DFT results

* TaWO4 (Cm): rVV10 bulk modulus B 105 GPa